| compound | space group | method | bulk elastic modulus [GPa] |
|---|---|---|---|
| Ba$_3$OS$_2$ | P-3m1 | MACE-MPA-0 (machine-learned potential) | 42 |
| Br$_2$CaI$_2$Rb$_2$ | I4/mmm | DFT (PBEsol) | 15 |
| Cl$_6$CsInSr | P312 | DFT (PBEsol) | 13 |
| Nb$_3$W$_5$ | Im-3m | r2SCAN meta-GGA | 263 |
| ordered SrSe$_{0.25}$S$_{0.75}$ | Cmmm | LDA+SOC | 56 |
| NbSe$_4$Ti | P2/m | rVV10 | 42 |
| BiLi$_2$SbSe$_4$ | P2/m | DFT (PBEsol) | 42 |
| Al2BiAsTe4 | P2/m | DFT (PBEsol) | 52 |